First-principles data

DFT-r2SCAN predicts that MgPtCd (space group No. 216) has a net moment of 0.0 μB per atom.